Calculated properties

Sc4Zr5 (No. 139), (1 1 0) face, 13.5 Å film
functional: hybrid DFT (HSE06)
work function: 2.90 eV

Ag5Cu2 (R-3m)
functional: PET-OMat-S (machine-learned potential)
cell volume per atom: 16.2 A^3/atom

Hf3Co2PtGe3 (No. 38)
functional: DFT (r2SCAN)
cell volume per atom: 15.4 A^3/atom

SrMg2PtGa (No. 107)
functional: DFT-PBEsol
E_f: -0.54 eV/atom